{"formula": "C3Mo2Nb2", "sg": "Cmmm", "xc": "r2SCAN meta-GGA", "density [g/cm³]": 8.26, "cohesive energy [eV/atom]": 7.07, "states at Fermi level [per eV per atom]": 0.424}
{"formula": "MnSi4Te2", "sg": "P-3m1", "xc": "r2SCAN+rVV10", "density [g/cm³]": 4.27, "cohesive energy [eV/atom]": 4.05, "states at Fermi level [per eV per atom]": 0.173}
{"formula": "NbTe3Ti", "sg": "Cm", "xc": "r2SCAN+D4", "density [g/cm³]": 6.74, "energy above competing phases [meV/atom]": 70, "states at Fermi level [per eV per atom]": 0.26}
{"formula": "N3ScZr2", "sg": "P63mc", "xc": "DFT (PBEsol)", "density [g/cm³]": 6.45, "energy above competing phases [meV/atom]": 9, "states at Fermi level [per eV per atom]": 0.15}
{"formula": "Mg2Pd2Sr", "sg": "I4/mmm", "xc": "r2SCAN meta-GGA", "density [g/cm³]": 5.25, "energy above competing phases [meV/atom]": 29, "cohesive energy [eV/atom]": 3.26, "states at Fermi level [per eV per atom]": 0.34}
{"formula": "BaO8Ta3", "sg": "Cmmm", "xc": "r2SCAN meta-GGA", "density [g/cm³]": 8.47, "energy above competing phases [meV/atom]": 80, "cohesive energy [eV/atom]": 7.17, "states at Fermi level [per eV per atom]": 0.30}
{"formula": "Ca7OSi3", "sg": "Cmcm", "xc": "r2SCAN meta-GGA", "density [g/cm³]": 2.22, "energy above competing phases [meV/atom]": 120, "cohesive energy [eV/atom]": 3.78}
{"formula": "Cd3O8Sb2", "sg": "C2/c", "xc": "r2SCAN meta-GGA", "density [g/cm³]": 6.95, "energy above competing phases [meV/atom]": 62, "cohesive energy [eV/atom]": 3.83}
{"formula": "As2F7HfPr3", "sg": "P-3", "xc": "r2SCAN meta-GGA", "density [g/cm³]": 7.06, "energy above competing phases [meV/atom]": 21}
{"formula": "HgMgSe2", "sg": "I-42d", "xc": "r2SCAN meta-GGA", "density [g/cm³]": 5.71, "energy above competing phases [meV/atom]": 17, "cohesive energy [eV/atom]": 2.66}
{"formula": "silicon monotelluride (SiTe)", "sg": "R3m", "xc": "r2SCAN meta-GGA", "density [g/cm³]": 5.11, "cohesive energy [eV/atom]": 3.20, "states at Fermi level [per eV per atom]": 0.015}
{"formula": "silicon monosulfide (SiS)", "sg": "Pmma", "xc": "r2SCAN meta-GGA", "density [g/cm³]": 1.98, "energy above competing phases [meV/atom]": 87, "cohesive energy [eV/atom]": 4.29, "experiment": "SiS (phase not stated): density = 1.853 g/cm³ (288 K)"}